Calculated properties

WMo₃S₅Se₃ (space group Cm, no. 8), under biaxial strain of +1.5% in the (100) plane by PBE+D3(BJ) -> distance from S to its farthest first-shell neighbor 2.428 Å, strain along the (100) plane normal -0.527 %
TaNbS₅ (space group Amm2, no. 38), at a pressure of 6 GPa by DFT-PBE -> distance from S to its farthest first-shell neighbor 2.518 Å, volumetric change -7.119 %
W2S3Te (space group Imm2), +1.6% biaxial strain in the (010) plane by PBE+D3(BJ) -> distance from S to its farthest first-shell neighbor 2.437 Å, strain along the (010) plane normal -0.585 %
BaZnOS (space group Cmcm, no. 63), under biaxial strain of +1.2% in the (100) plane by DFT-PBEsol -> distance from S to its farthest first-shell neighbor 2.306 Å, strain along the (100) plane normal -0.697 %
bismuthinite (Bi₂S₃) (space group Pnma, no. 62) by r2SCAN+D3(BJ) -> distance from S to its farthest first-shell neighbor 3.037 Å
Sn₂SSe (space group Pmn2₁, no. 31) by rev-vdW-DF2 -> distance from S to its farthest first-shell neighbor 2.712 Å
GaSBr (space group Pmmn), -3.6% uniaxial strain along [010] by PBE+D3(BJ) -> distance from S to its farthest first-shell neighbor 2.456 Å, average transverse strain 1.812 %
SnGe3S2Se2 (space group Imm2) by DFT-PBE -> distance from S to its farthest first-shell neighbor 2.426 Å